Calculated properties

| Crystal | Space group | Case | Functional | Remark | Result |
|---|---|---|---|---|---|
| amorphous Ru24W36C40 | - | melt-quenched | PBEsol | some light atoms bonded to each other; not fully relaxed; a learned potential made the glass | DOS at the Fermi level 0.49 states/(eV atom) |
| CuAl2 | I4/mcm | randomly placed Zr atoms on Al sites, 11.9 per 100 lattice sites, or 18% of the Al sites | PBEsol | many defects may have changed form on relaxing | N(EF) 0.42 states/(eV atom) |